Simulation summary

optB88-vdW//rev-vdW-DF2 run on the reaction cyclo[C(CH3)CH2CH2CH2CH]* → cyclo[C(CH3)CH2CH2CHCH]* + H* on Sc/Si-terminated ScSi(010) (axes c < a < b) (remark: not checked against measurements; the program warned about an electronic state) finished: reaction energy with each species adsorbed separately = -0.26 eV
RPBE//rev-vdW-DF2 run on the reaction cyclo[CH(SiI2)CHCHCHCH]* → cyclo[CH(SiI)CHCHCHCH]* + I* on Si-terminated IrSi(011) (axes b < a < c) (remark: not checked against measurements) finished: reaction energy with each species adsorbed separately = -0.34 eV
HSE06-D3(BJ)//r2SCAN+rVV10 run on amorphous Si3N4 surface with 4.3 NH2 nm⁻² and 4.3 NH nm⁻², reaction Ru(chd)(CO)3 → Ru(chd)(CO)2* + CO (Ru(chd)(CO)3 = tricarbonyl(1,3-cyclohexadiene)ruthenium) at a full inhibitor layer of acetic acid (bound by AcOH + NH2* → C2H3O2* + NH3; 4.3 per nm²), less one molecule per cell,, 1.16 nm² cell (remark: not checked against measurements; its edge-sharing tetrahedra may be unusually reactive; one patch of a glass that a learned potential made; the slab has a lower form) finished: ΔE, separated reactants → adsorbed products = 0.46 eV, E(separated products) − E(separated reactants) = 0.76 eV
r2SCAN+rVV10 run on otherwise H-covered Si(110), reaction F* + H* → HF(g) (recombinative desorption) at two bonded surface atoms (Si-F and Si-H), 1.25 nm² cell (remark: not checked against measurements) finished: ΔE_rxn (separated products) = 3.31 eV, reaction energy to the adsorbed products, before desorption = 3.02 eV, desorption energy of the gas-phase product = 0.29 eV
RPBE//rev-vdW-DF2 run on reaction Ti(C2H5)Cl3* + H* → TiCl3* + C2H6* on Al-terminated Al3Ti(110) (remark: this method puts whole depositions too far uphill) finished: reaction energy with each species adsorbed separately = -0.76 eV
RPBE//rev-vdW-DF2 run on decomposition of surface-bound CCH2CH2C to surface-bound CCH2CHC and hydrogen adatom on Ru(0001) (remark: not checked against measurements) finished: reaction energy with each species adsorbed separately = -0.03 eV
r2SCAN+rVV10 run on amorphous HfO2 surface bearing 6.7 OH groups per nm², reaction O-H* + HfCp(NMe2)3 → O-Hf(C5H5)(NMe2)2* + HNMe2 (HfCp(NMe2)3 = (cyclopentadienyl)tris(dimethylamido)hafnium) at a full inhibitor layer of 3-hexyne (bound by hexyne + H* → C6H11*; 2.5 per nm²), less one molecule per cell,, 1.19 nm² cell (remark: not checked against measurements; includes a rearrangement of the surface; one patch of a glass that a learned potential made) finished: E(separated products) − E(separated reactants) = -1.43 eV
optB88-vdW//r2SCAN+rVV10 run on clean TiN (100) facet, reaction SiMe2Cl2 → SiMe2Cl* + Cl* (SiMe2Cl2 = dichlorodimethylsilane), 1.16 nm² cell (remark: not checked against measurements) finished: ΔE, separated reactants → adsorbed products = -1.58 eV
r2SCAN+rVV10 run on amorphous SiO2 surface bearing 4.1 OH groups per nm², reaction PhPO3H2 → C6H6O3P* + H* (by O-H scission, opening one of the surface's Si-O bonds; PhPO3H2 = phenylphosphonic acid), 1.45 nm² cell (remark: not checked against measurements; one patch of a glass that a learned potential made; the slab has a lower form) finished: reaction energy from the separated reactants to the adsorbed products, with the surface annealed = -1.33 eV
r2SCAN+rVV10 run on (110) surface of niobium carrying 3.3 Br per nm² on the terrace, etch step *NbBr3 + *Br → NbBr4(g) (the Nb is an adatom, and takes Br from the terrace), 1.23 nm² cell (remark: not checked against measurements) finished: E_rxn to the adsorbed product (lowest-energy configuration found) = 0.12 eV
r2SCAN+rVV10//rev-vdW-DF2 run on decomposition of surface-bound CCHCHCO to surface-bound CCCHCO and hydrogen adatom on W(110) (remark: not checked against measurements) finished: reaction energy with each species adsorbed separately = -0.04 eV
rev-vdW-DF2//r2SCAN+rVV10 run on otherwise clean Si(001)-2×1 with one P atom in the nearest top site of the same kind that isn't bonded to the site, reaction SiH2Cl* → SiHCl* + H* (decomposition of an adsorbed fragment; the group's H moves to a surface Si atom that is three or more bonds from its site, and its Si atom bonds to a surface Si atom that is two bonds from its site) at the two atoms of one dimer (Si-SiH2Cl and Si-Cl), 2.36 nm² cell (remark: not checked against measurements; a bare dimer is flat rather than buckled in some state) finished: reaction energy ΔE = -0.38 eV, reaction energy to the product at the most stable site found = -0.83 eV